At the transition-state theory on optB88-vdW//r²SCAN+rVV10 level, the reaction APTES → C9H22NO3Si* + H* (by N-H scission, opening one of the surface's Si-O bonds; APTES = (3-aminopropyl)triethoxysilane) on OH-terminated amorphous SiO₂ (4.1 OH nm⁻²) (surface cell area 1.45 nm², p = 10 Pa) (remark: r2SCAN+rVV10 missed its lab check on sticking probabilities; a lower path may exist; one patch of a glass that a learned potential made; the slab has a lower form; with estimated vibrations) shows a log10 k_fwd (k_fwd in s⁻¹, adsorbed reactant) at 250 °C of 0.1.